Ru5Nb in Cmmm
functional: GGA-PBEsol
remark: without LO-TO splitting
highest phonon wavenumber at q = 0 (without LO–TO splitting): 237 1/cm